First-principles data

HSE06, on the structure from HSEsol run on SrGa₂Se₄ (strontium selenogallate) (Cccm, no. 66) finished: high-frequency dielectric constant (HSE06) = 5.67